DFT results

With SevenNet-l3i5+D3(BJ) (machine-learned potential), we obtain for GeO₆Sc₂Zn (P-3m1) a K_0 of 90 GPa.
With PET-OMat-S (machine-learned potential), we obtain for Te₄Ti₅ (I4/m) ((100)-plane biaxial strain: +1.6%) a total energy per atom referenced to zero strain of 2.761 meV per atom and a half-trace of the in-plane stress tensor (compression negative) of 1.286 GPa.
Calculations on As₃Ga₂In₃Sb₂ (I-4m2) with r2SCAN yield a unit-cell edge length a of 4.324 Å, a unit-cell parameter c of 30.67 Å, a volumetric mass density of 5.514 g/cm^3, a ⟨d_NN⟩ of 2.615 Å, a min. Ga–1NN distance of 2.542 Å and a longest center-to-vertex distance in the Ga coordination polyhedron of 2.642 Å.
With optPBE-vdW, we obtain for a two-dimensional (2D) nanosheet of MoS₄Sn (biaxial in-plane strain ε = +3.2%) an E_vac − E_VBM of 6.34 eV.